Simulation summary

crystal, symmetry, functional, low-frequency dielectric constant
PaO2(IO3), Pmn21, r²SCAN, 12.5
Na₃TeF, "Pm3̄m, cubic", r²SCAN, 9.3
glaserite-type K₃TmV₂O₈, -, r²SCAN, 13.6
Li3BiBr6, P31m, r²SCAN, 6.9
K₃V₃O₆(AsO₄)₂, "P31m, trigonal", r²SCAN, 13.8
SrMg2As2, I4/mmm, r²SCAN, 35.5
UV2O8, C2/m, r2SCAN+rVV10, 67.8
K₂Si₄O₉, "P6₃/m, hexagonal", r2SCAN+rVV10, 6.8